cubic scandium oxide (Ia-3, cubic), chlorine-for-oxygen substitution / DD-RSH-CAM / nearest-neighbor Cl-Sc distance (charge state +1): 2.34 Å / Δr(Cl) from the lattice site, q = +1: 0.29 Å / nearest-neighbor Cl-Sc distance (charge state 0): 2.36 Å / Δr(Cl) from the lattice site, q = 0: 0.30 Å / nearest-neighbor Cl-Sc distance (charge state -1): 2.37 Å / Δr(Cl) from the lattice site, q = -1: 0.29 Å